According to r²SCAN, Ni-substituting W at the [001] symmetric tilt Σ5 (310) grain boundary in CsCl-type NiAl (solute replacing Ni at 1.2 Å from the GB plane, coverage of 1 atom per 0.78 nm²) (remark: not checked against measurements) has an energy of the segregated solute minus that of the solute on a substitutional site in bulk NiAl of -0.57 eV.